Compound	System	Method	Remark	Transition level above valence band of orthorhombic Hf0.5Zr0.5O2 (+2/+1) [eV]	Transition level below conduction band of orthorhombic Hf0.5Zr0.5O2 (+2/+1) [eV]	Transition level above valence band of amorphous SiO2 (+2/+1) [eV]	Transition level below conduction band of amorphous SiO2 (+2/+1) [eV]
V_O near the interface of orthorhombic Hf0.5Zr0.5O2 with its (100) face on amorphous SiO2	2.1 Å from interface 2 in a-SiO2, coordinated by 2 Si	HSE06	one site in one model; a metastable level; not converged with the cell's size; this method missed its lab check	2.36	3.20	2.87	4.61